Computed values

crystal	symmetry	case	theory	volume [Å³ per atom]
Cu4FeS4	I-42m, #121	at 3 GPa	r2SCAN+rVV10	15.9
RuV4W	P4/mmm, #123	-	rMS-RPBEl	13.7